* WHfTe2S2 (Cm): rev-vdW-DF2 (remark: doubtful: it includes the strain energy of another functional's geometry) ΔE<sub>mix</sub> vs. Cm WHfTe<sub>4</sub> and Cm WHfS<sub>4</sub> -16.66 meV per atom